Computed values

Q: What does rMS-RPBEl give for a cadmium atom occupying an aluminum lattice site (Cd_Al) in tetragonal Mo5RuAl2 (P-4m2) (on 1 of 8 sublattice sites)?
A: The average DOS within approximately ±0.4 eV of the Fermi level is 0.557 states/eV per atom.

Task: estimate the r²SCAN+D3(BJ)-ATM result for hexagonal Sc2AsTe (P63/mmc).
Answer: average DOS within approximately ±0.4 eV of the Fermi level 0.455 states/eV per atom

Task: estimate the DFT-HSE06 result for In substituting for Ta (7-fold site) in Ta3B4 (Immm) (6.67% In).
Answer: average DOS within approximately ±0.4 eV of the Fermi level 0.206 states/eV per atom

Task: estimate the r²SCAN+rVV10+SOC result for a zinc atom occupying a silver lattice site (Zn_Ag) in tetragonal La5AgSn2 (I4/mmm) (on 1 of 4 sublattice sites).
Answer: average DOS within approximately ±0.4 eV of the Fermi level 1.000 states/eV per atom

Task: estimate the BEEF-vdW result for an aluminum atom occupying a germanium lattice site (Al_Ge) (5-fold site) in tetragonal Y2CoNi4Ge3 (P-4m2) (on 1 of 9 sublattice sites).
Answer: average DOS within approximately ±0.4 eV of the Fermi level 0.803 states/eV per atom, electron spin polarization in an energy window around E_F -18.94 %, net magnetic moment of the simulation cell (spin only) 6.335 μ_B and maximum local spin moment 1.653 μ_B

Q: What does DFT-r2SCAN give for orthorhombic ScPd4ZnGa2 (Immm)?
A: The average DOS within approximately ±0.4 eV of the Fermi level is 0.350 states/eV per atom.

Q: What does DFT-r2SCAN give for tetragonal YMnVSi2 (I-4m2) (remark: doubtful)?
A: The average DOS within approximately ±0.4 eV of the Fermi level is 0.484 states/eV per atom, the electron spin polarization in an energy window around E_F is -18.99 % and the maximum local spin moment is 3.181 μ_B.

Q: What does r²SCAN+SOC give for a neutral P vacancy (5-fold site) in Sr2Cu4GeP3 (P-4m2) (40-atom cell)?
A: The average DOS within approximately ±0.4 eV of the Fermi level is 0.273 states/eV per atom.

Q: What does DFT-PBEsol give for a lanthanum atom occupying a strontium lattice site (La_Sr) (site 2 of 2) in trigonal Sr3Cu4As4 (P-3m1) (on 1 of 9 sublattice sites)?
A: The average DOS within approximately ±0.4 eV of the Fermi level is 0.351 states/eV per atom.

Task: estimate the DFT-r2SCAN result for La2Pd4ZnAl3 (C222).
Answer: average DOS within approximately ±0.4 eV of the Fermi level 0.641 states/eV per atom

Q: What does DFT-r2SCAN give for Mo substituting for Bi in Ca2BiO4 (I41/amd) (1 in 4) (remark: doubtful)?
A: The average DOS within approximately ±0.4 eV of the Fermi level is 0.148 states/eV per atom and the net magnetic moment of the simulation cell (spin only) is 1 μ_B.

Task: estimate the HSEsol result for a platinum atom occupying a titanium lattice site (Pt_Ti) in cubic Ti3Sn (Pm-3m) (on 1 of 24 sublattice sites).
Answer: average DOS within approximately ±0.4 eV of the Fermi level 0.936 states/eV per atom